First-principles data

According to BSE on r2SCAN, Ca2Cu2HfS5 (C2/m) has a S K-edge linear dichroism of 0.14 Mb and a BSE core-exciton binding energy of the first S K-edge peak of -0.7 eV.

According to BSE on r2SCAN, K5AgO2S (P4/mmm) has a S K-edge linear dichroism of 0.17 Mb and a BSE core-exciton binding energy of the first S K-edge peak of -1.5 eV.

At the BSE on r2SCAN level, In5As3S3 (Pmm2) shows a S K-edge linear dichroism of 0.23 Mb and a BSE core-exciton binding energy of the first S K-edge peak of -0.9 eV.

At the BSE on r2SCAN level, Cs2S3 (Cmc2_1) shows a S K-edge linear dichroism of 0.61 Mb and a BSE core-exciton binding energy of the first S K-edge peak of 2.2 eV.

At the BSE on r2SCAN level, CdGaAsS (R3m) shows a S K-edge linear dichroism of 0.08 Mb and a BSE core-exciton binding energy of the first S K-edge peak of -3.2 eV.

At the BSE on r2SCAN level, SrSn3S4 (R-3m) shows a S K-edge linear dichroism of 0.09 Mb and a BSE core-exciton binding energy of the first S K-edge peak of -1.6 eV.

At the BSE on r2SCAN level, BaAgSF (P4/nmm) shows a S K-edge linear dichroism of 0.29 Mb and a BSE core-exciton binding energy of the first S K-edge peak of 0.1 eV.

According to BSE on r2SCAN, CdInAsS (R3m) has a S K-edge linear dichroism of 0.06 Mb and a BSE core-exciton binding energy of the first S K-edge peak of -2.1 eV.